Calculated properties

Q: What does ωB97X-D3(BJ) give for gaseous CuCl(CO) (name: carbonylchlorocopper)?
A: The E_ZPE is 0.247 eV, the lowest harmonic wavenumber ν̃_min is 75 cm⁻¹ and the maximum harmonic vibrational wavenumber is 2269 cm⁻¹.

Q: What does ωB97X-D3(BJ) give for gaseous GeCl3(NCO)⁻ (doublet, anion of: trichloro(isocyanato)germane)?
A: The E_ZPE is 0.447 eV and the maximum harmonic vibrational wavenumber is 2331 cm⁻¹.

Q: What does ωB97X-D3(BJ) give for gaseous RuF(CO)2 (name: dicarbonylfluororuthenium)?
A: The E_ZPE is 0.513 eV, the lowest harmonic wavenumber ν̃_min is 64 cm⁻¹ and the maximum harmonic vibrational wavenumber is 2165 cm⁻¹.

Q: What does ωB97X-D3(BJ) give for gaseous Sb4 (name: tetraantimony)?
A: The E_ZPE is 0.077 eV.

Task: estimate the ωB97X-D3(BJ) result for gaseous SiI(OMe)⁻ (doublet, anion of: iodo(methoxo)silicon).
Answer: E_ZPE 1.160 eV, lowest harmonic wavenumber ν̃_min 93 cm⁻¹ and maximum harmonic vibrational wavenumber 3073 cm⁻¹

Task: estimate the ωB97X-D3(BJ) result for gaseous GeHEt (name: ethylhydridogermanium).
Answer: E_ZPE 1.923 eV

Task: estimate the ωB97X-D3(BJ) result for gaseous LuOCl (name: chlorooxolutetium).
Answer: E_ZPE 0.083 eV

Q: What does ωB97X-D3(BJ) give for gaseous SiHFBr (name: bromofluorosilyl radical)?
A: The E_ZPE is 0.322 eV.

Task: estimate the ωB97X-D3(BJ) result for gaseous B2Br4⁻ (doublet, anion of: diboron tetrabromide).
Answer: E_ZPE 0.291 eV, lowest harmonic wavenumber ν̃_min 36 cm⁻¹ and maximum harmonic vibrational wavenumber 1237 cm⁻¹

Task: estimate the ωB97X-D3(BJ) result for gaseous Ir(O2CH)2⁻ (singlet, anion of: bis(formato)iridium) (remark: a ground state's spin is unsure).
Answer: E_ZPE 1.302 eV

Task: estimate the ωB97X-D3(BJ) result for gaseous RhF(CO)2⁺ (doublet, cation of: dicarbonylfluororhodium).
Answer: E_ZPE 0.506 eV, lowest harmonic wavenumber ν̃_min 93 cm⁻¹ and maximum harmonic vibrational wavenumber 2335 cm⁻¹

Task: estimate the ωB97X-D3(BJ) result for gaseous Ir(acac)(C2H4)⁺ (doublet, cation of: (acetylacetonato)(ethylene)iridium).
Answer: E_ZPE 4.604 eV

Task: estimate the ωB97X-D3(BJ) result for gaseous Ge(SH)3 (name: tris(sulfanyl)germanium).
Answer: E_ZPE 0.788 eV, lowest harmonic wavenumber ν̃_min 104 cm⁻¹ and maximum harmonic vibrational wavenumber 2747 cm⁻¹

Task: estimate the ωB97X-D3(BJ) result for gaseous SnI2⁻ (doublet, anion of: tin diiodide).
Answer: E_ZPE 0.024 eV

Q: What does ωB97X-D3(BJ) give for gaseous GaH2Et⁺ (doublet, cation of: ethyldihydridogallium)?
A: The E_ZPE is 2.066 eV.

Task: estimate the ωB97X-D3(BJ) result for gaseous AlH(NCO)⁻ (singlet, anion of: hydrido(isocyanato)aluminium).
Answer: E_ZPE 0.482 eV, lowest harmonic wavenumber ν̃_min 77 cm⁻¹ and maximum harmonic vibrational wavenumber 2320 cm⁻¹

Task: estimate the ωB97X-D3(BJ) result for gaseous NiHCl⁺ (doublet, rearranged, cation of: chlorohydridonickel).
Answer: E_ZPE 0.229 eV

Q: What does ωB97X-D3(BJ) give for gaseous AlBr3(OMe2)⁻ (doublet, in loosely held pieces, anion of: tribromo(dimethyl ether)aluminium)?
A: The E_ZPE is 2.284 eV.

Q: What does ωB97X-D3(BJ) give for gaseous CoBr(CO)⁻ (doublet, anion of: bromo(carbonyl)cobalt)?
A: The E_ZPE is 0.241 eV, the lowest harmonic wavenumber ν̃_min is 78 cm⁻¹ and the maximum harmonic vibrational wavenumber is 1961 cm⁻¹.

Q: What does ωB97X-D3(BJ) give for gaseous WSF3⁻ (singlet, anion of: trifluorosulfidotungsten)?
A: The E_ZPE is 0.205 eV, the lowest harmonic wavenumber ν̃_min is 96 cm⁻¹ and the maximum harmonic vibrational wavenumber is 644 cm⁻¹.

Task: estimate the ωB97X-D3(BJ) result for gaseous W(CO)5(N2)⁺ (doublet, cation of: pentacarbonyl(dinitrogen)tungsten).
Answer: E_ZPE 1.321 eV

Task: estimate the ωB97X-D3(BJ) result for gaseous GaCl3(SMe2)⁻ (doublet, in loosely held pieces, anion of: trichloro(dimethyl sulfide)gallium).
Answer: E_ZPE 2.188 eV

Q: What does ωB97X-D3(BJ) give for gaseous RuHCl3⁻ (doublet, anion of: trichlorohydridoruthenium) (remark: a ground state's spin is unsure)?
A: The E_ZPE is 0.290 eV, the lowest harmonic wavenumber ν̃_min is 75 cm⁻¹ and the maximum harmonic vibrational wavenumber is 2254 cm⁻¹.

Q: What does ωB97X-D3(BJ) give for gaseous BH2(CO)⁺ (singlet, cation of: carbonyldihydridoboron)?
A: The E_ZPE is 0.757 eV, the lowest harmonic wavenumber ν̃_min is 313 cm⁻¹ and the maximum harmonic vibrational wavenumber is 2855 cm⁻¹.

Task: estimate the ωB97X-D3(BJ) result for gaseous CuI⁺ (doublet, cation of: copper monoiodide).
Answer: E_ZPE 0.013 eV and vibrational constant ωe 214 cm⁻¹

Task: estimate the ωB97X-D3(BJ) result for gaseous MgI(OH)⁻ (doublet, anion of: hydroxoiodomagnesium).
Answer: E_ZPE 0.351 eV

Task: estimate the ωB97X-D3(BJ) result for gaseous TiCl3(NHMe)⁻ (doublet, anion of: trichloro(methylamido)titanium).
Answer: E_ZPE 1.539 eV

Task: estimate the ωB97X-D3(BJ) result for gaseous Ni(CO)2(NCMe)⁻ (doublet, anion of: (acetonitrile)dicarbonylnickel).
Answer: E_ZPE 1.655 eV

Task: estimate the ωB97X-D3(BJ) result for gaseous GaCl2(dmp)⁻ (doublet, rearranged, anion of: dichloro(3-dimethylaminopropyl)gallium).
Answer: E_ZPE 4.622 eV

Task: estimate the ωB97X-D3(BJ) result for gaseous BH2Ph⁻ (doublet, anion of: phenylborane).
Answer: E_ZPE 2.962 eV

Q: What does ωB97X-D3(BJ) give for gaseous CHF2 (name: difluoromethyl radical)?
A: The E_ZPE is 0.523 eV.

Q: What does ωB97X-D3(BJ) give for gaseous Hf(SiH3)4⁺ (doublet, rearranged, cation of: tetrakis(silyl)hafnium)?
A: The E_ZPE is 2.689 eV.